First-principles data

crystal & system & theory & remark & energy relative to the preferred form with site symmetry mmm [eV] & mean nearest-neighbor distance of W [Å] & shortest nearest-neighbor distance of W [Å] & longest nearest-neighbor distance of W [Å] & displacement of W from the lattice site [Å] & magnetic moment per dopant [μB] \\
\hline
rutile GeO2 (P42/mnm) with W on 2.08% of the Ge sites (7.5×10²⁰ cm⁻³) & periodic array of neutral dopants, at the undoped r2SCAN lattice, a competing form, site symmetry mmm & r²SCAN & not checked against measurements & 0.210 & 1.963 & 1.944 & 1.972 & 0.00 & 0.21 \\